{"compound": "(-111)-oriented monoclinic HfO2 after surface hydroxylation (2.3 × 10¹⁴ terminal and 2.3 × 10¹⁴ bridging OH groups/cm²)", "system": "C atom (bonded to 2 F, and to O and Hf of the surface) of intact adsorbed CF2, θ = 0.76 nm⁻²", "method": "PBEsol ΔSCF on r2SCAN+rVV10 geometries", "remark": "its lab check passed, but had no case like this; at best metastable, as a reacted form is lower; a bond of the surface opens", "C 1s binding energy (referenced to the vacuum level of the adsorbate-free surface, calibrated to one measured line) [eV]": 293.74}
{"compound": "clean α-Al2O3(0001) slab", "system": "C atom (bonded to 3 H and B; C-B 1.61 Å) of intact adsorbed BMe3, θ = 0.73 nm⁻²", "method": "r2SCAN ΔSCF on r2SCAN+rVV10 geometries", "remark": "its lab check passed, but had no case like this", "C 1s binding energy (referenced to the vacuum level of the adsorbate-free surface, calibrated to one measured line) [eV]": 289.21}
{"compound": "bare β-Si3N4(0001)", "system": "C atom (bonded to H and 2 C; C-C 1.38 to 1.42 Å) of intact adsorbed HfCp(NMe2)3, coverage 0.67 per nm²", "method": "HSE06 ΔSCF on r2SCAN+rVV10 geometries", "remark": "its lab check passed, but had no case like this; the surface is metastable, as it has a lower form; partly dissociated, with a bond stretched by over 18%; at best metastable, as a reacted form is lower; less sure, as electrons probably drifted into a level that the hole pulls down", "C 1s binding energy (referenced to the vacuum level of the adsorbate-free surface, calibrated to one measured line) [eV]": 290.56}